Simulation summary

* Ni2RhAl3 (P4/mmm): DFT (PBE) formation enthalpy -0.79 eV/atom